Compound & Space group & System & Method & Valence band maximum below the vacuum level [eV] \\
\hline
rock-salt ScN & Fm-3m & (001) surface, 9.0 Å film & optB88-vdW & 3.49 \\